With GGA-PBEsol, we obtain for GaSc3N4 (Cmmm) a theoretical band gap of 0.46 eV.

With HSE06@PBE, we obtain for wurtzite ZnO (+0.8% strain applied along the [1-100] axis) a theoretical E_g^dir of 2.450 eV. When unstrained ZnO (P63mc) is measured, the band gap is 3.4 eV (0 K).

With LDA, we obtain for cinnabar-type HgSe a theoretical band gap of 0.57 eV. In experiments on HgSe (F-43m), the band gap is 0.0 eV (zero-gap material).

With MACE-MPA-0 (machine-learned potential), we obtain for HfTaSi (Pnma, No. 62) (remark: without LO-TO splitting) an ω_max(Γ) of 366 cm^-1.